DFT results

Q: What does DFT (r2SCAN) give for ScRhIrSn in I4̄m2?
A: The zz component of the Sn electric-field-gradient tensor in its principal axis system is 0.92 ×10²¹ V/m² and the asymmetry parameter η of the Sn EFG tensor is 0.00.

Q: What does DFT (r2SCAN) give for Hf₄SiC₂S in P6̄m2?
A: The reflectance at a wavelength of 450 nm is 45 %, the reflectance at a wavelength of 550 nm is 51 %, the reflectance at a wavelength of 633 nm is 54 % and the reflectance at a wavelength of 650 nm is 56 %.

Task: estimate the r2SCAN+rVV10 shifted to the HSE06 gap result for Rb₂ScPuSe₄ in P2/m.
Answer: refractive index at 589 nm for light polarized nearly perpendicular to the ab plane 2.34, refractive index nb at 589 nm 2.73 and n(589 nm) at 6° from the a axis 2.88

Q: What does r2SCAN+rVV10 shifted to the HSE06 gap give for Tl3In3SnBr8 in R-3m?
A: The ordinary-ray index of refraction at a wavelength of 589 nm is 2.44 and the RI at 589 nm (along c) is 2.43.